First-principles data

1. Ta2Bi4O11 (P-1, triclinic), Si_Bi defect (site 3 of 4), substitution level 1/8: SCAN+rVV10 calculated largest eigenvalue gap in the neighborhood of the Fermi level 2.275 eV, calculated E_LUMO − E_HOMO 0.000 eV
2. Mg2CuAs2O8 (P-1): DD-r2SCANH calculated largest eigenvalue gap in the neighborhood of the Fermi level 6.170 eV, calculated E_LUMO − E_HOMO 6.170 eV, highest spin magnetic moment among all atomic sites 0.815 μB
3. AlInBeSe4 (I-4, tetragonal), neutral V_Be defect, 56-atom supercell: evGW0@PBEsol calculated largest eigenvalue gap in the neighborhood of the Fermi level 1.769 eV, calculated E_LUMO − E_HOMO 1.769 eV
4. FrHO (Cmc21, orthorhombic): DFT-HSE06 calculated largest eigenvalue gap in the neighborhood of the Fermi level 4.621 eV, calculated E_LUMO − E_HOMO 4.621 eV
5. Tl3Cs2Br5 (C2/m, monoclinic): optPBE-vdW calculated largest eigenvalue gap in the neighborhood of the Fermi level 2.852 eV, calculated E_LUMO − E_HOMO 2.852 eV
6. chalcopyrite copper gallium diselenide: mTASK calculated largest eigenvalue gap in the neighborhood of the Fermi level 1.019 eV, calculated E_LUMO − E_HOMO 1.019 eV; vs experimental value: band gap 1.67 eV (chalcopyrite)
7. Pb3O4 (P42/mbc), Ag substituting for Pb (6-fold site), 1 in 12: r2SCAN+rVV10 calculated largest eigenvalue gap in the neighborhood of the Fermi level 0.902 eV, calculated E_LUMO − E_HOMO 0.000 eV; vs experimental value: undoped Pb3O4 (red lead, P42/mbc): band gap 2.25 eV
8. InK6Te4Cl (P63mc, hexagonal): HISS calculated largest eigenvalue gap in the neighborhood of the Fermi level 3.212 eV, calculated E_LUMO − E_HOMO 3.212 eV